{"compound": "C13H17Cl2N5O2Pt", "space_group": "P-1, no. 2", "method": "r²SCAN+rVV10", "average net Bader charge per Pt atom [e]": 0.83, "average net Bader charge per C atom [e]": 0.29, "average net Bader charge per O atom [e]": -1.19, "average net Bader charge per N atom [e]": -0.87, "average net Bader charge per H atom [e]": 0.20, "average net Bader charge per Cl atom [e]": -0.66}
{"compound": "NiMn5O10B2", "space_group": "Pmc21, no. 26", "method": "r²SCAN+U", "average net Bader charge per Ni atom [e]": 1.36, "average net Bader charge per Mn atom [e]": 1.66, "average net Bader charge per B atom [e]": 2.41, "average net Bader charge per O atom [e]": -1.45}